Calculated properties

r2SCAN run on intermetallic ZrIr (space group Cmcm, No. 63) (remark: metallic, and in good metals electrons carry most of the heat) finished: bulk over shear modulus = 2.89, longitudinal sound speed = 4.77 km/s, transverse sound speed = 2.32 km/s, mean sound speed = 2.61 km/s, Debye temperature = 295 K, minimum lattice thermal conductivity = 0.75 W/(m K)
r2SCAN run on Y2ZrZn6 (space group P6/mmm) (remark: metallic, and in good metals electrons carry most of the heat) finished: bulk over shear modulus = 1.53, longitudinal sound speed = 4.96 km/s, transverse sound speed = 2.93 km/s, mean sound speed = 3.25 km/s, Debye temperature = 363 K, minimum lattice thermal conductivity = 0.85 W/(m K)